formula  symmetry  system  functional  remark  lowest site magnetic moment (largest moment taken as positive) [μ_B]  net total of the atom-resolved magnetic moments (20-atom cell) [μ_B]
Co1 Si1  #198  free-standing 0.78 nm diameter [100] nanowire, 20 atoms per unit cell, composition Co10Si10  PBEsol on rescaled r2SCAN geometries  functionals differ widely on its moments  -0.33  0.07